Calculated properties

We ran rev-vdW-DF2//r2SCAN+rVV10 on the reaction O-H* + Ru(EtCp)2 → O-Ru(EtCp)* + EtCpH (Ru(EtCp)2 = bis(ethylcyclopentadienyl)ruthenium) at a full inhibitor layer of aniline (bound by aniline + OH* → C6H6N* + H2O; 4.3 per nm²), less one molecule per cell, on amorphous InGaZnO4 with 6.9×10¹⁴ OH/cm² (surface cell area 1.16 nm²) (remark: not checked against measurements; a spectator ligand has slipped on or left its metal; one patch of a glass that a learned potential made; the slab has a lower form) and found that its reaction energy (from the separated reactants to the adsorbed products) is 2.48 eV. When the reaction RuCp2 → Ru(C5H5)* + C5H5* (opening one of the surface's Si-O bonds; RuCp2 = bis(cyclopentadienyl)ruthenium) on amorphous SiO2 slab terminated by 4.1 F per nm² (surface cell area 1.45 nm²) is calculated with HSE06-D3(BJ)//r2SCAN+rVV10 (remark: not checked against measurements; one patch of a glass that a learned potential made; the slab has a lower form), the reaction energy (from the separated reactants to the adsorbed products) is 2.64 eV. When the reaction RuCpEt(CO)2 → Ru(C5H5)Et(CO)* + CO* (RuCpEt(CO)2 = dicarbonyl(cyclopentadienyl)(ethyl)ruthenium) on clean TiN(100) (surface cell area 1.16 nm²) is calculated with optB88-vdW//r2SCAN+rVV10 (remark: not checked against measurements), the reaction energy (from the separated reactants to the adsorbed products, with the surface annealed) is -1.13 eV. We ran ωB97M-V//r2SCAN+rVV10 on the reaction O-H* + Ru(C6H6)(chd) → O-Ru(chd)(C6H6·H)* (Ru(C6H6)(chd) = (benzene)(1,3-cyclohexadiene)ruthenium) on β-Si3N4(0001) with 6.0 OH and 6.0 NH per nm² (1.50 nm² cell) (remark: not checked against measurements; the slab has a lower form) and found that its reaction energy (from the separated reactants to the adsorbed products) is 0.27 eV. When the reaction Ru(tmm)(CO)3 → C7H5O3Ru* + H* (by C-H scission; Ru(tmm)(CO)3 = tricarbonyl(trimethylenemethane)ruthenium) at a full inhibitor layer of aniline (bound by aniline → C6H6N* + ½ H2; 2.7 per nm²) on W(110) (clean surface) (surface cell area 1.48 nm²) is calculated with rev-vdW-DF2//r2SCAN+rVV10 (remark: not checked against measurements), the reaction energy (from the separated reactants to the adsorbed products) is 0.51 eV. We ran HSE06-D3(BJ)//r2SCAN+rVV10 on the reaction Cl* + Hf(MeCp)2Me(OMe) → OMe* + Hf(MeCp)2MeCl (Hf(MeCp)2Me(OMe) = methoxo(methyl)bis(methylcyclopentadienyl)hafnium) on chlorinated monoclinic HfO2(-111), with 2.3 terminal Cl and 6.9 bridging Cl per nm² (1.31 nm² cell) (remark: not checked against measurements; includes the strain of a crowded layer) and found that its reaction energy (from the separated reactants to the adsorbed products) is -1.14 eV, its reaction energy (from the separated reactants to the separated products) is -0.34 eV and its desorption energy of the gaseous product is 0.80 eV. We ran RPBE//r2SCAN+rVV10 on the reaction MoF6 → MoF5* + F* on Ru(0001) surface with a full monolayer of hydrogen adsorbed at fcc sites (surface cell area 1.01 nm²) (remark: not checked against measurements) and found that its reaction energy (from the separated reactants to the adsorbed products) is 2.03 eV. When the reaction Ru(tmm)(CO)3 → Ru(tmm)(CO)2* + CO* (Ru(tmm)(CO)3 = tricarbonyl(trimethylenemethane)ruthenium) at a full inhibitor layer of butyl(dimethylamino)dimethylsilane (bound by SiMe2(nBu)(NMe2) → SiC8H20N* + ½ H2; 1.3 per nm²) on Cu(111) (clean surface) (surface cell area 1.48 nm²) is calculated with r2SCAN+rVV10 (remark: not checked against measurements; the inhibitors move aside, over an unknown barrier), the reaction energy (from the separated reactants to the adsorbed products) is -0.88 eV. We ran optB88-vdW//r2SCAN+rVV10 on the reaction Ge-H* + SiH3Cl → Ge-Cl* + SiH4 on H/Si0.5Ge0.5(100)-(2×1) (two H per dimer, one on each atom) (surface cell area 1.22 nm²) (remark: not checked against measurements; one random arrangement of the alloy) and found that its reaction energy (from the separated reactants to the adsorbed products) is -0.24 eV, its reaction energy (from the separated reactants to the separated products) is -0.02 eV and its desorption energy of the gaseous product is 0.22 eV. When the reaction O-[C4H12NSi]* + Hf(NMe2)4 → O-Hf(NMe2)3* + [C4H12NSi]NMe2 (Hf(NMe2)4 = tetrakis(dimethylamido)hafnium) at a full inhibitor layer of bis(dimethylamino)dimethylsilane (bound by SiMe2(NMe2)2 + H* → SiC4H12N* + C2H7N; 2.0 per nm²), less one molecule per cell, on a-MoO3 with 4.1 OH/nm² (Mo native oxide model) (surface cell area 1.46 nm²) is calculated with rev-vdW-DF2//r2SCAN+rVV10 (remark: not checked against measurements; its electronic state is in doubt; may be too low, as electrons probably enter the slab's coarsely sampled conduction band; one patch of a glass that a learned potential made), the reaction energy (from the separated reactants to the adsorbed products) is -0.91 eV. We ran rev-vdW-DF2//r2SCAN+rVV10 on the reaction HfCl4 → HfCl3* + Cl* on clean RuO2(110) (surface cell area 1.18 nm²) (remark: not checked against measurements; its electronic state is in doubt; r2SCAN+rVV10's magnetism here may be an artefact) and found that its reaction energy (from the separated reactants to the adsorbed products) is -4.00 eV. When the reaction Mo(cht)(CO)3 → Mo(cht)(CO)2* + CO* (Mo(cht)(CO)3 = tricarbonyl(cycloheptatriene)molybdenum) on bare TaN(100) (cubic, distorted) (surface cell area 1.54 nm²) is calculated with rev-vdW-DF2//r2SCAN+rVV10 (remark: not checked against measurements; a structure isn't fully relaxed; its electronic state is in doubt; the ideal slab's distortion is peculiar to this cell), the reaction energy (from the separated reactants to the adsorbed products, with the surface annealed) is -2.57 eV. We ran optB88-vdW//r2SCAN+rVV10 on the reaction MoO2Cl2 → MoOCl2* + O* at a full inhibitor layer of butanethiol (bound by BuSH → C4H9S* + ½ H2; 5.9 per nm²), less one molecule per cell, on bare Mo(110) (1.54 nm² cell) (remark: not checked against measurements) and found that its reaction energy (from the separated reactants to the adsorbed products) is -3.71 eV. We ran rev-vdW-DF2//r2SCAN+rVV10 on the reaction O-H* + Ru(acac)3 → O-Ru(acac)2* + Hacac (Ru(acac)3 = tris(acetylacetonato)ruthenium) on amorphous Al2O3 with 7.2×10¹⁴ OH/cm² (surface cell area 2.22 nm²) (remark: not checked against measurements; one patch of a glass that a learned potential made; other bonds change too; the product isn't quite the equation's; the slab has a lower form) and found that its reaction energy (from the separated reactants to the separated products) is 0.83 eV. When the reaction RuCp2 → Ru(C5H5)* + C5H5* (RuCp2 = bis(cyclopentadienyl)ruthenium) on Co(0001) (clean surface) (surface cell area 0.84 nm²) is calculated with rev-vdW-DF2//r2SCAN+rVV10 (remark: not checked against measurements), the reaction energy (from the separated reactants to the adsorbed products) is -1.88 eV. When the reaction MoO2(acac)2 → MoO2(acac)* + acac* (MoO2(acac)2 = bis(acetylacetonato)dioxomolybdenum) on hydroxylated m-ZrO2(-111) surface (4.5 bridging OH/nm²) (surface cell area 1.33 nm²) is calculated with ωB97M-V//r2SCAN+rVV10 (remark: not checked against measurements; other bonds change too), the reaction energy (from the separated reactants to the adsorbed products, with the surface annealed) is -3.14 eV. We ran r2SCAN+rVV10 on the reaction Mo(PhEt)2 → Mo(PhEt)* + PhEt (Mo(PhEt)2 = bis(ethylbenzene)molybdenum) on 4H-SiC(0001) with each outermost Si atom capped by a single OH (surface cell area 0.98 nm²) (remark: not checked against measurements; on the hexagonally stacked one of this polytype's two terraces; the path was followed in a higher electronic state) and found that its reaction energy (from the separated reactants to the adsorbed products) is 0.43 eV and its desorption energy of the gaseous product is 0.68 eV. When the reaction Ru(PhEt)(Et-chd) → C16H21Ru* + H* (by C-H scission, and then H2O leaves to the gas, taking the surface's OH with it; Ru(PhEt)(Et-chd) = (1-ethyl-1,4-cyclohexadiene)(ethylbenzene)ruthenium) on wurtzite CoO(0001) with 5.7 bridging OH per nm² (a model of cobalt's native oxide) (1.40 nm² cell) is calculated with HSE06-D3(BJ)//r2SCAN+rVV10 (remark: not checked against measurements), the reaction energy (from the separated reactants to the adsorbed products) is -0.34 eV, the reaction energy (from the separated reactants to the separated products) is 0.87 eV and the desorption energy of the gaseous product is 1.21 eV. We ran optB88-vdW//r2SCAN+rVV10 on the reaction Mo(NMe2)3* + H2 → MoH(NMe2)2* + HNMe2 on Cu2O(100) with 5.6 bridging OH per nm² (a model of copper's native oxide), carrying the product of O-H* + Mo(NMe2)4 → O-Mo(NMe2)3* + HNMe2 (surface cell area 1.43 nm²) (remark: not checked against measurements; a structure isn't fully relaxed) and found that its reaction energy (from the separated reactants to the separated products) is 0.99 eV and its desorption energy of the gaseous product is 0.94 eV. We ran optB88-vdW//r2SCAN+rVV10 on the reaction Ru(acac)2* + H2 → RuH(acac)* + Hacac on AlN(0001), with NH2 on three in four of the top Al atoms and NH3 on the rest, carrying the product of N-H* + Ru(acac)3 → N-Ru(acac)2* + Hacac (1.00 nm² cell) (remark: not checked against measurements; the polar slab has an unscreened field; the precursor's own reaction is doubtful) and found that its reaction energy (from the separated reactants to the separated products) is 0.73 eV.